a-SiO2, 1.4 free OH per square nanometre, ligand transfer O* + Hacnac → O-H* + acnac* (acnac = 4-iminopent-2-en-2-olate), which hands acnac to a top Si atom (originally bonded to 4 O), 1.45 nm² supercell | HSE06-D3(BJ)//r2SCAN+rVV10 (remark: not checked against measurements; another Si also takes a fifth neighbour, which the equation doesn't show; one patch of a glass that a learned potential made; the site is in a strained three-membered ring; the surface is metastable, as it has a lower form) | initial-state adsorption energy E_ads (negative values indicate binding) -2.27 eV | E(product) − E(separated reactants) -1.20 eV